Relaxed structures from a DFT study of CH3CH2CH2 adsorbed on Al-terminated Ni2Al3(10-11)

They can include metastable forms and reference structures, such as a clean host or a free molecule. Learned potentials proposed many of the starting structures, and made any amorphous part.

A slab (Al60C3H7Ni30), relaxed in rev-vdW-DF2 with the first 50 atoms held:
100
Lattice="11.7163 0 0 -5.5533 10.3166 0 0 0 27.5" pbc="T T F"
Al 5.361 1.13 6
Al 1.908 3.193 6
Al -1.546 5.256 6
Al 6.716 7.32 6
Al 3.262 9.383 6
Al 2.685 0.572 6.108
Al 8.154 1.882 6.054
Al -0.769 2.635 6.108
Al 4.7 3.946 6.054
Al 7.493 4.698 6.108
Al 1.246 6.009 6.054
Al 4.039 6.762 6.108
Al -2.208 8.072 6.054
Al 0.585 8.825 6.108
Al 6.055 10.136 6.054
Ni 9.837 0.777 7.418
Ni 6.383 2.841 7.418
Ni 2.929 4.904 7.418
Ni -0.524 6.967 7.418
Ni -3.978 9.031 7.418
Ni 7.162 0.221 7.528
Ni 3.708 2.284 7.528
Ni 0.254 4.348 7.528
Ni -3.2 6.411 7.528
Ni 5.063 8.474 7.528
Al 2.598 0.427 8.839
Al -0.856 2.49 8.839
Al 7.407 4.553 8.839
Al 3.953 6.617 8.839
Al 0.499 8.68 8.839
Al 5.391 1.179 8.892
Al 8.184 1.932 8.946
Al 1.937 3.243 8.892
Al 4.73 3.995 8.946
Al -1.517 5.306 8.892
Al 1.276 6.059 8.946
Al 6.746 7.369 8.892
Al -2.178 8.122 8.946
Al 3.292 9.433 8.892
Al 6.085 10.185 8.946
Ni 7.074 0.074 10.257
Ni 3.62 2.138 10.257
Ni 0.166 4.201 10.257
Ni -3.287 6.264 10.257
Ni 4.975 8.328 10.257
Ni 0.945 1.582 10.366
Ni 9.207 3.645 10.366
Ni 5.753 5.708 10.366
Ni 2.299 7.771 10.366
Ni -1.155 9.835 10.366
Al 4.641 3.875 11.636
Al 1.191 5.934 11.634
Al -2.246 7.989 11.633
Al 6.019 10.052 11.635
Al 2.621 0.447 11.723
Al 5.406 1.242 11.741
Al 8.102 1.795 11.653
Al -0.839 2.512 11.71
Al 7.417 4.577 11.708
Al 3.958 6.645 11.721
Al 3.338 9.475 11.742
Al 1.956 3.282 11.772
Al -1.496 5.343 11.76
Al 6.773 7.405 11.773
Al 0.537 8.745 11.785
Ni 9.887 0.869 13.245
Ni 0.838 1.382 13.213
Ni 6.438 2.929 13.247
Ni 9.094 3.456 13.21
Ni 5.629 5.521 13.212
Ni -0.484 7.029 13.23
Ni 2.154 7.585 13.235
Ni -1.251 9.622 13.236
Ni 2.981 4.976 13.269
Ni -3.941 9.111 13.269
Al 5.421 1.062 14.412
Al 4.53 3.62 14.399
Al 1.068 5.7 14.398
Al -2.397 7.762 14.384
Al 3.167 9.406 14.412
Al 5.844 9.831 14.398
Al 2.755 0.628 14.47
Al 8.007 1.637 14.454
Al -0.722 2.7 14.463
Al 1.903 3.156 14.48
Al 7.527 4.771 14.46
Al -1.56 5.232 14.457
Al 4.056 6.855 14.462
Al 6.683 7.299 14.483
Al 0.504 8.702 14.745
H 0.933 6.309 16.648
C 0.345 8.407 16.737
H -0.734 8.263 16.952
H 2.217 7.405 17.173
C 1.132 7.218 17.277
H 0.64 9.324 17.277
C 0.805 6.836 18.721
H -0.262 6.581 18.822
H 1.397 5.972 19.06
H 1.012 7.68 19.397

A slab (Al60C3H7Ni30), relaxed in rev-vdW-DF2 with the first 50 atoms held:
100
Lattice="11.7163 0 0 -5.5533 10.3166 0 0 0 27.5" pbc="T T F"
Al 5.361 1.13 6
Al 1.908 3.193 6
Al -1.546 5.256 6
Al 6.716 7.32 6
Al 3.262 9.383 6
Al 2.685 0.572 6.108
Al 8.154 1.882 6.054
Al -0.769 2.635 6.108
Al 4.7 3.946 6.054
Al 7.493 4.698 6.108
Al 1.246 6.009 6.054
Al 4.039 6.762 6.108
Al -2.208 8.072 6.054
Al 0.585 8.825 6.108
Al 6.055 10.136 6.054
Ni 9.837 0.777 7.418
Ni 6.383 2.841 7.418
Ni 2.929 4.904 7.418
Ni -0.524 6.967 7.418
Ni -3.978 9.031 7.418
Ni 7.162 0.221 7.528
Ni 3.708 2.284 7.528
Ni 0.254 4.348 7.528
Ni -3.2 6.411 7.528
Ni 5.063 8.474 7.528
Al 2.598 0.427 8.839
Al -0.856 2.49 8.839
Al 7.407 4.553 8.839
Al 3.953 6.617 8.839
Al 0.499 8.68 8.839
Al 5.391 1.179 8.892
Al 8.184 1.932 8.946
Al 1.937 3.243 8.892
Al 4.73 3.995 8.946
Al -1.517 5.306 8.892
Al 1.276 6.059 8.946
Al 6.746 7.369 8.892
Al -2.178 8.122 8.946
Al 3.292 9.433 8.892
Al 6.085 10.185 8.946
Ni 7.074 0.074 10.257
Ni 3.62 2.138 10.257
Ni 0.166 4.201 10.257
Ni -3.287 6.264 10.257
Ni 4.975 8.328 10.257
Ni 0.945 1.582 10.366
Ni 9.207 3.645 10.366
Ni 5.753 5.708 10.366
Ni 2.299 7.771 10.366
Ni -1.155 9.835 10.366
Al 4.656 3.862 11.646
Al 1.195 5.924 11.639
Al -2.258 7.986 11.639
Al 6.002 10.058 11.647
Al 2.606 0.44 11.703
Al 5.408 1.236 11.75
Al 8.09 1.774 11.716
Al -0.85 2.497 11.703
Al 7.408 4.558 11.695
Al 3.963 6.632 11.705
Al 0.523 8.721 11.733
Al 1.961 3.283 11.774
Al -1.495 5.341 11.768
Al 6.769 7.411 11.774
Al 3.334 9.474 11.75
Ni 0.85 1.393 13.207
Ni 9.105 3.478 13.188
Ni 5.633 5.534 13.21
Ni 2.18 7.587 13.187
Ni -1.263 9.64 13.187
Ni 9.846 0.894 13.296
Ni 6.482 2.906 13.288
Ni 3.002 4.983 13.282
Ni -0.48 7.041 13.263
Ni -3.942 9.133 13.281
Al 2.793 0.673 14.438
Al 5.494 1.044 14.417
Al -0.701 2.718 14.435
Al 4.564 3.61 14.401
Al 7.537 4.805 14.425
Al 1.092 5.729 14.412
Al 4.076 6.899 14.443
Al -2.386 7.793 14.412
Al 3.127 9.455 14.419
Al 5.83 9.862 14.407
Al 1.918 3.174 14.482
Al -1.55 5.238 14.465
Al 6.689 7.325 14.48
Al 0.577 8.812 14.525
Al 8.138 1.852 14.798
C 8.255 2.127 16.794
H 7.489 4.165 16.782
H 9.309 2.375 17.033
H 6.282 2.94 17.177
H 8.048 1.167 17.301
C 7.34 3.212 17.353
C 7.554 3.525 18.834
H 8.588 3.855 19.017
H 6.875 4.316 19.187
H 7.378 2.627 19.445

A slab (Al60C3H7Ni30), relaxed in rev-vdW-DF2 with the first 50 atoms held:
100
Lattice="11.7163 0 0 -5.5533 10.3166 0 0 0 27.5" pbc="T T F"
Al 5.361 1.13 6
Al 1.908 3.193 6
Al -1.546 5.256 6
Al 6.716 7.32 6
Al 3.262 9.383 6
Al 2.685 0.572 6.108
Al 8.154 1.882 6.054
Al -0.769 2.635 6.108
Al 4.7 3.946 6.054
Al 7.493 4.698 6.108
Al 1.246 6.009 6.054
Al 4.039 6.762 6.108
Al -2.208 8.072 6.054
Al 0.585 8.825 6.108
Al 6.055 10.136 6.054
Ni 9.837 0.777 7.418
Ni 6.383 2.841 7.418
Ni 2.929 4.904 7.418
Ni -0.524 6.967 7.418
Ni -3.978 9.031 7.418
Ni 7.162 0.221 7.528
Ni 3.708 2.284 7.528
Ni 0.254 4.348 7.528
Ni -3.2 6.411 7.528
Ni 5.063 8.474 7.528
Al 2.598 0.427 8.839
Al -0.856 2.49 8.839
Al 7.407 4.553 8.839
Al 3.953 6.617 8.839
Al 0.499 8.68 8.839
Al 5.391 1.179 8.892
Al 8.184 1.932 8.946
Al 1.937 3.243 8.892
Al 4.73 3.995 8.946
Al -1.517 5.306 8.892
Al 1.276 6.059 8.946
Al 6.746 7.369 8.892
Al -2.178 8.122 8.946
Al 3.292 9.433 8.892
Al 6.085 10.185 8.946
Ni 7.074 0.074 10.257
Ni 3.62 2.138 10.257
Ni 0.166 4.201 10.257
Ni -3.287 6.264 10.257
Ni 4.975 8.328 10.257
Ni 0.945 1.582 10.366
Ni 9.207 3.645 10.366
Ni 5.753 5.708 10.366
Ni 2.299 7.771 10.366
Ni -1.155 9.835 10.366
Al 8.116 1.799 11.633
Al 4.665 3.862 11.635
Al -2.266 8.001 11.636
Al 5.999 10.06 11.634
Al 2.604 0.455 11.72
Al 1.984 3.285 11.741
Al 7.43 4.573 11.723
Al -1.501 5.368 11.741
Al 1.194 5.922 11.653
Al 3.97 6.638 11.71
Al 0.509 8.703 11.708
Al 5.418 1.215 11.773
Al -0.818 2.555 11.785
Al 6.765 7.409 11.772
Al 3.312 9.469 11.76
Ni 9.878 0.839 13.231
Ni 0.8 1.395 13.233
Ni 9.112 3.432 13.237
Ni 2.98 4.995 13.245
Ni 5.647 5.509 13.213
Ni -0.469 7.056 13.247
Ni 2.187 7.583 13.21
Ni -1.279 9.648 13.212
Ni 6.421 2.921 13.269
Ni -3.926 9.103 13.269
Al 7.965 1.572 14.385
Al 1.813 3.216 14.41
Al 4.49 3.641 14.398
Al -1.486 5.189 14.412
Al -2.377 7.747 14.399
Al 5.878 9.827 14.398
Al 2.702 0.665 14.461
Al 5.329 1.109 14.483
Al 7.564 4.755 14.47
Al 1.1 5.764 14.454
Al 4.087 6.826 14.463
Al 6.712 7.283 14.48
Al 0.62 8.898 14.459
Al 3.25 9.359 14.458
Al -0.849 2.511 14.745
H 11.322 0.127 16.671
C -0.99 2.222 16.739
H 9.652 2.064 16.964
H 0.901 1.237 17.134
C -0.179 1.047 17.276
H -0.702 3.146 17.271
C 11.261 0.695 18.738
H 10.2 0.44 18.883
H -5.402 10.157 19.074
H -0.227 1.553 19.389

A slab (Al60C3H7Ni30), relaxed in rev-vdW-DF2 with the first 50 atoms held:
100
Lattice="11.7163 0 0 -5.5533 10.3166 0 0 0 27.5" pbc="T T F"
Al 5.361 1.13 6
Al 1.908 3.193 6
Al -1.546 5.256 6
Al 6.716 7.32 6
Al 3.262 9.383 6
Al 2.685 0.572 6.108
Al 8.154 1.882 6.054
Al -0.769 2.635 6.108
Al 4.7 3.946 6.054
Al 7.493 4.698 6.108
Al 1.246 6.009 6.054
Al 4.039 6.762 6.108
Al -2.208 8.072 6.054
Al 0.585 8.825 6.108
Al 6.055 10.136 6.054
Ni 9.837 0.777 7.418
Ni 6.383 2.841 7.418
Ni 2.929 4.904 7.418
Ni -0.524 6.967 7.418
Ni -3.978 9.031 7.418
Ni 7.162 0.221 7.528
Ni 3.708 2.284 7.528
Ni 0.254 4.348 7.528
Ni -3.2 6.411 7.528
Ni 5.063 8.474 7.528
Al 2.598 0.427 8.839
Al -0.856 2.49 8.839
Al 7.407 4.553 8.839
Al 3.953 6.617 8.839
Al 0.499 8.68 8.839
Al 5.391 1.179 8.892
Al 8.184 1.932 8.946
Al 1.937 3.243 8.892
Al 4.73 3.995 8.946
Al -1.517 5.306 8.892
Al 1.276 6.059 8.946
Al 6.746 7.369 8.892
Al -2.178 8.122 8.946
Al 3.292 9.433 8.892
Al 6.085 10.185 8.946
Ni 7.074 0.074 10.257
Ni 3.62 2.138 10.257
Ni 0.166 4.201 10.257
Ni -3.287 6.264 10.257
Ni 4.975 8.328 10.257
Ni 0.945 1.582 10.366
Ni 9.207 3.645 10.366
Ni 5.753 5.708 10.366
Ni 2.299 7.771 10.366
Ni -1.155 9.835 10.366
Al 8.102 1.804 11.646
Al 1.203 5.925 11.647
Al -2.259 7.987 11.639
Al 6.005 10.05 11.639
Al 2.623 0.467 11.733
Al 5.433 1.221 11.749
Al -0.847 2.506 11.705
Al 1.954 3.3 11.75
Al 4.635 3.837 11.716
Al 7.41 4.557 11.696
Al 3.956 6.625 11.702
Al 0.507 8.693 11.703
Al -1.491 5.347 11.774
Al 6.767 7.405 11.768
Al 3.316 9.473 11.774
Ni 0.838 1.389 13.187
Ni 9.111 3.456 13.21
Ni 5.655 5.539 13.187
Ni 2.179 7.599 13.207
Ni -1.275 9.647 13.187
Ni 9.873 0.878 13.282
Ni 6.394 2.959 13.288
Ni 3.028 4.967 13.296
Ni -0.452 7.047 13.281
Ni -3.935 9.104 13.264
Al 5.223 1.205 14.416
Al 7.923 1.603 14.402
Al -0.665 2.732 14.443
Al 2.035 3.108 14.419
Al 7.566 4.787 14.426
Al 1.113 5.681 14.407
Al 4.081 6.861 14.435
Al -2.368 7.783 14.412
Al 0.623 8.968 14.438
Al 5.881 9.866 14.412
Al 2.678 0.558 14.525
Al -1.53 5.235 14.48
Al 6.701 7.307 14.466
Al 3.24 9.383 14.482
Al 4.682 3.918 14.798
C 4.864 4.144 16.795
H 7.024 4.409 16.805
H 4.598 5.193 17.036
H 6.496 2.767 17.172
H 4.104 3.517 17.296
C 6.245 3.828 17.36
C 6.41 4.139 18.848
H 6.222 5.205 19.046
H 7.423 3.897 19.207
H 5.689 3.558 19.444

A slab (Al60C3H7Ni30), relaxed in rev-vdW-DF2 with the first 50 atoms held:
100
Lattice="11.7163 0 0 -5.5533 10.3166 0 0 0 27.5" pbc="T T F"
Al 5.361 1.13 6
Al 1.908 3.193 6
Al -1.546 5.256 6
Al 6.716 7.32 6
Al 3.262 9.383 6
Al 2.685 0.572 6.108
Al 8.154 1.882 6.054
Al -0.769 2.635 6.108
Al 4.7 3.946 6.054
Al 7.493 4.698 6.108
Al 1.246 6.009 6.054
Al 4.039 6.762 6.108
Al -2.208 8.072 6.054
Al 0.585 8.825 6.108
Al 6.055 10.136 6.054
Ni 9.837 0.777 7.418
Ni 6.383 2.841 7.418
Ni 2.929 4.904 7.418
Ni -0.524 6.967 7.418
Ni -3.978 9.031 7.418
Ni 7.162 0.221 7.528
Ni 3.708 2.284 7.528
Ni 0.254 4.348 7.528
Ni -3.2 6.411 7.528
Ni 5.063 8.474 7.528
Al 2.598 0.427 8.839
Al -0.856 2.49 8.839
Al 7.407 4.553 8.839
Al 3.953 6.617 8.839
Al 0.499 8.68 8.839
Al 5.391 1.179 8.892
Al 8.184 1.932 8.946
Al 1.937 3.243 8.892
Al 4.73 3.995 8.946
Al -1.517 5.306 8.892
Al 1.276 6.059 8.946
Al 6.746 7.369 8.892
Al -2.178 8.122 8.946
Al 3.292 9.433 8.892
Al 6.085 10.185 8.946
Ni 7.074 0.074 10.257
Ni 3.62 2.138 10.257
Ni 0.166 4.201 10.257
Ni -3.287 6.264 10.257
Ni 4.975 8.328 10.257
Ni 0.945 1.582 10.366
Ni 9.207 3.645 10.366
Ni 5.753 5.708 10.366
Ni 2.299 7.771 10.366
Ni -1.155 9.835 10.366
Al 8.118 1.799 11.634
Al 1.187 5.939 11.635
Al -2.262 8.001 11.631
Al 6.017 10.051 11.633
Al 5.439 1.221 11.742
Al -0.833 2.51 11.722
Al 1.954 3.307 11.734
Al 4.649 3.857 11.655
Al 7.423 4.574 11.71
Al 3.964 6.641 11.708
Al 0.502 8.708 11.719
Al 2.64 0.494 11.793
Al -1.499 5.346 11.772
Al 6.767 7.405 11.762
Al 3.318 9.467 11.773
Ni 0.852 1.365 13.229
Ni 6.432 2.932 13.248
Ni 9.102 3.442 13.214
Ni 2.986 4.991 13.243
Ni 5.642 5.521 13.208
Ni 2.175 7.586 13.208
Ni -3.942 9.093 13.243
Ni -1.306 9.646 13.248
Ni 9.872 0.859 13.265
Ni -0.469 7.039 13.267
Al 5.247 1.161 14.41
Al 7.935 1.569 14.395
Al 1.984 3.114 14.397
Al 1.081 5.682 14.399
Al -2.395 7.739 14.378
Al 5.86 9.834 14.387
Al -0.691 2.686 14.468
Al 4.56 3.715 14.463
Al 7.546 4.767 14.46
Al -1.541 5.21 14.479
Al 4.069 6.83 14.462
Al 6.692 7.296 14.46
Al 0.607 8.925 14.458
Al 3.233 9.36 14.482
Al 2.586 0.414 14.787
H -1.757 8.315 16.648
C 2.349 0.426 16.803
H 1.476 1.088 16.963
H -4.22 8.83 17.076
H 3.209 0.964 17.243
C -3.417 9.423 17.556
C -2.155 8.574 17.652
H -2.327 7.626 18.183
H -1.345 9.121 18.16
H -3.778 9.627 18.582
